First-principles data

| Formula | Space group | System | Method | Remark | Result |
|---|---|---|---|---|---|
| gaseous GeMe3(dmp)⁺ | - | doublet, rearranged, cation of: (3-dimethylaminopropyl)trimethylgermane | ωB97X-D3(BJ) | - | smallest Ge–C separation 1.931 angstrom; Ge–N interatomic distance 2.024 angstrom |
| Co | P63/mmc | free-standing 0.79 nm thick (0001) film, 4 atomic layers, with 9.6 H atoms/nm² adsorbed in an ordered layer on the top face, 300 K, current along [11-20] | r2SCAN on rescaled PBEsol geometries | not checked against measurements | conductance per unit width in the ballistic limit (Fermi energy shifted by -0.2 eV) 8.59 G₀/nm; conductance per unit width in the ballistic limit (Fermi energy shifted by -0.1 eV) 8.01 G₀/nm; conductance per unit width in the ballistic limit (Fermi energy shifted by +0.1 eV) 8.20 G₀/nm; conductance per unit width in the ballistic limit (Fermi energy shifted by +0.2 eV) 9.66 G₀/nm |
| Mg in place of one Al atom 5.7 Å below the Al-terminated NiAl(100) surface | - | - | BEEF-vdW on rescaled rev-vdW-DF2 geometries | the same calculation in rev-vdW-DF2 missed its lab check on pure metals; the clean slab may be magnetic | E<sub>f</sub>(Mg_Al) with respect to solid Mg and Al 0.88 eV |
| (101) surface of α-cristobalite SiO<sub>2</sub> with a single-silanol density of 4.9 nm⁻² | - | surface O atom (bonded to Si, and to Sb of the adsorbate; 0.4 Å below the adsorbate-free surface's top heavy atom) beside the adsorbed product of the step O-SbCl2* + Sb(SiMe3)3 → O-SbCl(Sb(SiMe3)2)* + SiMe3Cl (earlier: SbCl3 binds at O-H and loses Cl as HCl), adsorbed at a surface density of 0.61 × 10¹⁴ per cm² | r2SCAN on r2SCAN+rVV10 geometries | the product may have lower forms; less sure, as electrons probably drifted into a level that the hole pulls down | final-state Bader charge of O, including the core-hole charge -0.87 e |
| the reaction Ru(CO)5* → Ru(CO)4* + CO* on Al-terminated RuAl(100) precovered with 6.2 CH3 per nm² | - | 1.61 nm² cell | rev-vdW-DF2 | - | d<sub>TS</sub>(Ru-C), breaking bond 2.96 angstrom; ν<sub>imag</sub> of the transition state (magnitude, slab frozen) 95 cm-1; net charge on the adsorbate at the saddle point (Bader partitioning) -2.51 e; ZPE(TS) − ZPE(reactant state) -0.01 eV |
| the reaction HCHO* → CH2* + O* on Mo(110) precovered with 10.7 F per nm² | - | 1.12 nm² cell | harmonic transition-state theory on rev-vdW-DF2 | this method missed its lab check on clean surfaces' barriers; the layer has a lower arrangement that the search missed; the layer rearranges into a higher form than its reference, and a lower one may exist; any barrier to entering the layer is left out | log10 of the reactive sticking probability at 300 °C, assuming no blocking by the layer 0.0 |
| bare (100) surface of TiN | - | ordered monolayer of the sulfonic acid C18H38O3S (R-SO3H → RSO3* + ½ H2, R = octadecyl) | r2SCAN+rVV10 on rev-vdW-DF2 geometries | not checked against measurements; a small difference, which magnifies errors | reaction energy ΔE<sub>r</sub> per molecule inserted into the monolayer (from 3.20 to 3.74 molecules/nm², negative if downhill) -4.2 eV; reaction energy ΔE<sub>r</sub> per molecule inserted into the monolayer (from 3.74 to 4.48 molecules/nm², negative if downhill) -4.9 eV |
| a free-standing (0001) film of 7 cation layers cut from α (corundum, R-3c) Al2O3 | - | indexed on a 4.8 × 4.8 × 13.0 Å cell, 2×2 cell, bare, doped with 1 Sc for Al per 78 Å² cell, dopants in the second cation layer | r2SCAN+rVV10 | not checked against measurements | average bond-vector change from doping in cation layer 7, counting from the doped side 0.00 angstrom |
| ordered Hf<sub>0.5</sub>Zr<sub>0.5</sub>O<sub>2</sub> | No. 7 | Sc<sub>Hf</sub>–W<sub>Hf</sub> complex, polar orthorhombic phase, Hf and Zr in alternate (001) planes, charge 0, spin 1/2, about C1 symmetry, nucleus: Sc with 7 O at 2.06 to 2.49 Å, part of the defect, 3.57 Å from the atom with the most spin | r2SCAN on HSE06 geometries | transition-metal guests' couplings missed their lab check | isotropic component of the ⁴⁵Sc hyperfine interaction -0.39 MHz; axial anisotropic part b of the scandium-45 hyperfine tensor (A∥ = a + 2b) 0.36 MHz |
| hydroxylated bixbyite In<sub>2</sub>O<sub>3</sub>(111) surface with 3.4 bridging OH groups per nm² | - | surface In atom (bonded to 5 O; 1.3 Å below the adsorbate-free surface's top heavy atom) beside reacted SiMe3Cl (split into C3H9Si (on O) and Cl (on In)), adsorbed at a surface density of 0.56 × 10¹⁴ per cm² | r2SCAN ΔSCF on r2SCAN+rVV10 geometries | its lab check passed, but had no case like this; other products may be lower | In 3d5/2 binding energy shift relative to the substrate peak 0.26 eV; initial-state In 3d5/2 chemical shift referenced to the substrate signal 0.18 eV; final-state component of the In 3d5/2 CLS (referenced to the substrate line) 0.08 eV |
| monoclinic hafnium oxide | No. 14 | Si<sub>Hf</sub>–Si<sub>Hf</sub> complex, charge +1, spin 1/2, about C1 symmetry, nucleus: Hf with 7 O at 2.03 to 2.27 Å, 3.39 Å from the atom with the most spin | HSE06 | the isotropic part lacks core polarization | isotropic component of the ¹⁷⁷Hf hyperfine tensor -7.66 MHz; axial part (A∥ − A<sub>iso</sub>)/2 of the ¹⁷⁷Hf hyperfine tensor 0.74 MHz |
| vanadium nitride | No. 187 | vacancy-assisted osmium migration, N-site substitutional–vacancy pair, vacancy also on the N site | r2SCAN | - | Bader charge of Os in the lowest-energy configuration -0.56 e; local magnetic moment on Os in the most stable configuration 0 Bohr magnetons; defect-induced volume change upon relaxation, lowest-energy state 12.6 Å³; d<sub>min</sub>(Os-V) in the lowest-energy configuration 2.25 angstrom; d<sub>min</sub>(Os-N) in the lowest-energy configuration 2.27 angstrom |